## Ta2CO (space group P3m1, No. 156)
r²SCAN results
volume: 13.6 Å³ per atom

## SnGe5 (space group P63mc, No. 186)
r²SCAN results
remark: metallic, and in good metals electrons carry most of the heat; the lattice part leaves out scattering by electrons, so may be too high
lowest zone-centre optic mode frequency (negative when imaginary): 34.87 cm^-1
average lattice thermal conductivity at 300 K: 25.97 W/(m·K)
phonon thermal conductivity perpendicular to the c-axis at 300 K: 30.68 W/(m·K)
c-axis lattice thermal conductivity at 300 K: 16.53 W/(m·K)
Tr(κL)/3 at 300 K with zero isotopic mass variance: 28.80 W/(m·K)

## BAl4As4Sb (space group I-4m2, No. 119), applied [100]–[001] shear of +1.5%
r2SCAN+SOC results
energy difference ΔE with respect to the unstrained lattice: 0.852 meV/atom
shearing stress: 0.820 GPa

## LaPt2Zn2 (space group P4/mmm)
vdW-DF3-opt2 results
electronic DOS in a window of about ±0.2 eV centered on the Fermi energy: 0.467 states/eV per atom